crystal  case  functional  mean In-O bond length [Å]  mean In-C bond length [Å]  shortest intermolecular O-H contact [Å]  shortest intermolecular C-H contact [Å]  shortest intermolecular H-H contact [Å]  shortest intermolecular In-C contact [Å]
solid In2(C4H7O3)2(Me)4 (C4H7O3 has SMILES COC(=O)C(C)[O-])  molecular crystal, space group P21  rev-vdW-DF2  2.234  2.162  2.43  2.73  2.21  4.00